At the DFT (LDA) level, HfZrNi4Si4 (Cmmm) shows a calculated electronic band gap of 0.00 eV.

At the r²SCAN+D3(BJ) level, V₂SnS₂Se₄ (C2/m, #12) shows a calculated electronic band gap of 0.00 eV.